1. A15 trimolybdenum silicide (space group Pm-3n), Ge incorporated on the Si sublattice (Ge_{Si}), 1/8 substitution: PBEsol N(E) within ~0.4 eV of E_F 0.487 states/eV per atom
2. ramsdellite MnO2 (space group Pnma), (100) surface, 9.0 Å film: r2SCAN (remark: not the ground state) magnetic moment per atom 1.00 Bohr magnetons per atom
3. Al2MgSi2 (space group P-3m1): PET-OMat-S (machine-learned potential) cell volume per atom 19.2 Å^3/atom
4. platinum ditelluride (space group P-3m1): LDA (VWN) N(E) within ~0.4 eV of E_F 0.392 states/eV per atom
5. BaGa8Sr (space group C2/m): PBE a-axis lattice constant 11.75 angstrom, cell length b 4.638 angstrom, lattice parameter c 9.030 angstrom, volumetric mass density 5.719 g/cc, avg. NN distance r_NN 2.800 angstrom, ∠(a, c) of the conventional cell 112.5 °
6. CoNiSi2(010) slab (space group Pmn21), film thickness 5.1 Å: PBEsol electron work function 4.98 eV
7. SnGeSSe (space group Pm), sheet, 2 layers: HSE06 calculated energy gap 1.36 eV
8. S3SeZn4 (space group P3m1), As incorporated on the S sublattice (As_{S}) (site 3 of 3), 16.7% As doping: PBEsol a-axis lattice constant 3.820 angstrom, lattice parameter c 12.81 angstrom, mean distance between the dopant and its 4 nearest neighbours 2.447 angstrom, lattice volume change on a per-atom basis 1.410 %
9. Ba2SrHf3O9 (space group Cmmm), Cl substituting for O (site 4 of 4), 1 in 18: r2SCAN (remark: doubtful: it includes the strain energy of another functional's geometry) ΔE_sub 5.02 eV
10. Al2InN6Sc3 (space group Cm): vdW-DF2 alloy formation enthalpy from the C2/m parent compounds ScInN2 and ScAlN2 30.29 meV/atom
11. HPbOBr (space group Pnma), (100) surface, 7.3 Å film: r2SCAN surface energy γ 0.36 J/m²
12. STeZn2(11-20) slab (space group R3m), film thickness 8.1 Å: PBEsol calculated E_g^dir 1.866 eV
13. GaO3Sc (space group R-3): MACE-MPA-0+D3(BJ) (machine-learned potential) G_H 76.62 GPa, VRH Young's modulus 202.5 GPa, C11 315.1 GPa, C12 158.8 GPa, C13 119.6 GPa, C33 285.8 GPa
14. wurtzite gallium arsenide(10-10) slab, film thickness 3.5 Å: PBEsol surface energy γ 0.51 J/m² [experimental value: GaAs (zinc-blende, F-43m): surface energy 0.86 J/m² ((110) face)]
15. CGeSi2(010) slab (space group Cm), film thickness 3.5 Å: PBE (remark: doubtful: it includes the strain energy of another functional's geometry) surface energy γ 0.55 J/m²
16. NbW2SnS8 (space group P-6m2), neutral W vacancy, 36-atom cell: r²SCAN+rVV10 N(E) within ~0.4 eV of E_F 0.252 states/eV per atom
17. Mo2SSe3 (space group Cm), sheet, 1 layer: PBE+D3(BJ) directionally averaged hole effective mass (harmonic mean) 0.655 m_e
18. As2GaIn2Sb (space group P3m1): PBEsol N(E) within ~0.4 eV of E_F 0.082 states/eV per atom
19. zirconium dioxide(001) slab (space group Pnma), film thickness 19.4 Å: HSEsol VBM depth below vacuum 7.16 eV
20. MoS5SeTe2W3 (space group Pm): PBE (remark: doubtful) electron effective mass m* 0.98 m_e
21. Ga4InN8Sc2Y (space group I-4m2): PBEsol electron effective mass m* 0.23 m_e
22. NiRu(11-20) slab (space group R-3m), film thickness 9.1 Å: WC (remark: doubtful: it includes the strain energy of another functional's geometry) surface energy γ 2.91 J/m²
23. titanium monosilicide, film, in (100) orientation,, approximately 7 Å thick: LDA calculated energy gap 0.00 eV
24. CIn2Te(11-20) slab (space group R3m), film thickness 5.9 Å: PBEsol avg. NN distance r_NN 2.323 angstrom, geometric slab thickness excluding atomic radii 4.723 angstrom, shortest interatomic distance 2.113 angstrom